{"formula": "Ca4Bi2Te3I2", "sg": "P-3m1, no. 164", "xc": "optB86b-vdW", "density [g/cm³]": 5.17, "energy relative to the most stable decomposition products [meV per atom]": 31}
{"formula": "KPdH2", "sg": "P4/mmm, no. 123", "xc": "r²SCAN", "density [g/cm³]": 4.34, "energy relative to the most stable decomposition products [meV per atom]": 39, "E_coh [eV per atom]": 2.68, "electronic density of states at the Fermi level N(EF) [per eV per atom]": 0.11}
{"formula": "CdAlCl4", "sg": "R-3", "xc": "r²SCAN+D4", "density [g/cm³]": 2.84}
{"formula": "In5Cr3O12", "sg": "I2_13, no. 199", "xc": "r²SCAN+U", "density [g/cm³]": 6.46, "energy relative to the most stable decomposition products [meV per atom]": 62}
{"formula": "LiSn2", "sg": "P4/mmm, no. 123", "xc": "PBEsol", "density [g/cm³]": 6.03, "electronic density of states at the Fermi level N(EF) [per eV per atom]": 0.39}
{"formula": "La(OH)Se", "sg": "P2_1/m, no. 11", "xc": "r²SCAN", "density [g/cm³]": 4.93, "energy relative to the most stable decomposition products [meV per atom]": -25, "E_coh [eV per atom]": 5.13}
{"formula": "CdSnAsP", "sg": "I2_12_12_1, no. 24", "xc": "r²SCAN+rVV10", "density [g/cm³]": 5.27, "energy relative to the most stable decomposition products [meV per atom]": 4, "E_coh [eV per atom]": 3.02}
{"formula": "BaCuAg", "sg": "Pmma", "xc": "PBE", "density [g/cm³]": 6.11, "energy relative to the most stable decomposition products [meV per atom]": 32, "E_coh [eV per atom]": 2.81, "electronic density of states at the Fermi level N(EF) [per eV per atom]": 0.42}